With r2SCAN, we obtain for NaTaN₂ (I-42d, #122) a bulk modulus of 72 GPa.
With HSE06, we obtain for Cs₃TbF₆ (Fm-3m, #225) (remark: 4f levels left out) a theoretical bandgap of 7.70 eV.